Calculated properties

N segregated at the Σ3 (111)[1-10] symmetric tilt grain boundary in fcc Cu (most stable site, one solute atom per 0.66 nm²) was studied in r2SCAN meta-GGA, where its minimum N-Cu distance from the solute equals 1.91 Å, its Bader charge of the N solute equals -1.25 e and its volume of the Voronoi polyhedron around the N solute equals 7.0 Å³.
N at the coincidence interface of Cu(111) with Ti-terminated TiN(111) (most stable site, one solute atom per 0.66 nm², matched at 4:3 surface cells, rotated by 30°, TiN strained by -2.4% and -2.4%) was studied in r2SCAN meta-GGA (remark: an idealized interface, with no sites tried inside the TiN), where its minimum N-Cu distance from the solute equals 1.98 Å, its minimum N-Ti distance from the solute equals 2.03 Å, its Bader charge of the N solute equals -1.55 e and its volume of the Voronoi polyhedron around the N solute equals 8.3 Å³.